Simulation summary

* titanium azide trichloride in P1̄, No. 2: r²SCAN+rVV10 (remark: without LO-TO splitting) highest Γ-point phonon frequency 2215 1/cm
* CdSb₂ in I4₁22, No. 98: r²SCAN+rVV10 Cd RMS displacement per axis at 298 K 0.160 angstrom, Sb RMS displacement per axis at 298 K 0.119 angstrom
* elpasolite Cs₂KCuF₆, calculated at 300 K: r2SCAN meta-GGA phonon frequency at 50% of cumulative κ_lat (grain size 100 nm) 47 1/cm, phonon frequency at 90% of cumulative κ_lat (grain size 100 nm) 111 1/cm
* La(SH)3 in P63/m: r2SCAN meta-GGA La RMS displacement per axis at 298 K 0.105 angstrom, H RMS displacement per axis at 298 K 0.232 angstrom, S RMS displacement per axis at 298 K 0.122 angstrom